| crystal | symmetry | case | functional | remark | result |
|---|---|---|---|---|---|
| an isolated pair of neutral Mo and Sb atoms | - | lowest electronic state found, head-on collision, by centre-of-mass energy | scalar-relativistic PBE0 | not checked against measurements | distance of closest approach at 1 eV 2.032 Å; distance of closest approach at 3 eV 1.935 Å; distance of closest approach at 10 eV 1.756 Å; distance of closest approach at 30 eV 1.525 Å; distance of closest approach at 100 eV 1.224 Å; distance of closest approach at 300 eV 0.953 Å |
| beta-silicon nitride | - | Sb_Si, charge +1, defect conc. 1E20 cm-3, w/o free-carrier scattering | r2SCAN + T-matrix and Boltzmann transport | this method missed its lab check on dopants that give free carriers; this method makes the pure crystal's conductivity far too high | average phonon-defect scattering rate at 2 THz due to the mass difference only 1.9 ns⁻¹; average phonon-defect scattering rate at 3 THz due to the mass difference only 19 ns⁻¹; average phonon-defect scattering rate at 4 THz due to the mass difference only 76 ns⁻¹; average phonon-defect scattering rate at 6 THz due to the mass difference only 190 ns⁻¹; average phonon-defect scattering rate at 8 THz due to the mass difference only 90 ns⁻¹; average phonon-defect scattering rate at 12 THz due to the mass difference only 66 ns⁻¹ |
| a free-standing (011) film of 8 cation layers cut from polar orthorhombic (Pca21) HfO2 | - | polar axis c, 1×2 cell, with 1 × (O²⁻ added on the positive face and O²⁻ taken off on the negative face) per 74 Å² cell | r2SCAN+rVV10 | not checked against measurements | surface energy γ (mean of both faces) 1.98 J m-2; ΔE_tot w.r.t. the bulk P21/c phase 619.6 meV per cation; bulk energy difference ΔE, parent phase minus monoclinic (P21/c) phase 44.8 meV per cation; E_vac(P+ face) − E_vac(P− face) -0.23 eV |
| Ta-doped t-ZrO2 (P42/nmc) with 12.5% of cation sites substituted and 3.12% of cation sites vacant for charge compensation | - | σ = 0, single SQS configuration, Zr27Ta4O64 | LDA | the same calculation in r2SCAN+rVV10 missed its lab check | energy relative to the polar o-phase (Pca2_1) 13.1 meV per formula unit |
| indium gallium zinc oxide | #160 | Fe_In, ordered supercell, charge state 0, 5 unpaired spins, isotropic average | r2SCAN + T-matrix and Boltzmann transport | this method missed its lab check; leaves out scattering by the defect's spin or reorientation; the real, disordered material conducts heat much less well | concentration of defects at which the phonon thermal conductivity at room temperature falls by 10% 2.3e+20 cm^-3 |
| (101)-oriented α-cristobalite SiO2 with a single-silanol surface concentration of 4.9 × 10¹⁴ cm⁻² | - | Br atom (bonded to Ti; one of 4 alike) of intact adsorbed TiBr4, adsorption density 0.61 nm⁻² | r2SCAN on r2SCAN+rVV10 geometries | - | Br Bader charge (ground state) -0.45 e; Bader charge on Br in the core-hole state, including the charge of the hole 0.14 e; adsorbate's uptake of Bader electrons in response to core ionisation (overstates the charge transfer) 0.07; spread of initial-state Br 3d5/2 binding-energy shifts over like sites (maximum minus minimum) 0.21 eV |
| a free-standing (210) film of 8 cation layers cut from antipolar orthorhombic (Pbca) ZrO2 | - | indexed on a 10.1 × 5.3 × 5.1 Å cell, bare | r2SCAN+rVV10 | not checked against measurements | surface energy γ (mean of both faces) 1.87 J m-2; ΔE_tot w.r.t. the bulk P21/c phase 561.8 meV per cation; bulk energy difference ΔE, parent phase minus monoclinic (P21/c) phase 21.0 meV per cation; absolute vacuum-level difference between the two surfaces 0.00 eV |
| gaseous CH3C(CH)OH | - | - | ωB97M-V//ωB97X-D3(BJ) | not checked against measurements | EA_ad 1.20 eV |
| amorphous In-Zn-O with In:Zn = 1:3 | - | H atom (of a hydroxyl; nearest O at 1.007 and 1.59 Å; its O has Zn at 1.96 Å (which has 4 O), Zn at 2.06 Å (4 O), In at 2.27 Å (6 O)) at interstitial H (charge -1; as a hydroxyl; nearest metals In at 2.3 Å, Zn at 2.4 Å, Zn at 2.6 Å, In at 2.7 Å and Zn at 2.7 Å) | LAK on r2SCAN geometries | such values missed their lab check, which had only other elements; a learned potential made the glass; it may ionize in a larger cell; metals trap two of the electrons, and in HSE06 such forms are almost never as stable as charge +1 | C_Q(²H) 0.172 MHz; EFG asymmetry parameter η 0.07 |
| molybdenum | #229 | shear plane (112), shear direction [11-1], remaining stresses zero | r²SCAN | - | stiffness of the softest long-wavelength acoustic mode at a shear strain of 21% 36.4 GPa; stiffness of the softest long-wavelength acoustic mode at a shear strain of 24.5% 41.8 GPa |
| aluminum nitride | #186 | periodically ordered alloy containing 1 In_Al per 8 Al lattice sites, wurtzite phase, neutral Al7InN8 cell with P3m1 symmetry | r²SCAN | - | mean lattice parameter ⟨a⟩ (host-cell basis) 3.158 Å; c_avg (host-cell basis) 5.077 Å; ΔV per In atom vs. the undoped host 9.3 Å^3 |
| reaction cyclo[C(CH3)N(CH3)SiN(CH3)]* → SiN(C(CH3)(NCH3))(CH3)* on Ir(111) | - | - | r2SCAN+rVV10//rev-vdW-DF2 | not checked against measurements | ΔE_rxn (species adsorbed separately) -0.17 eV |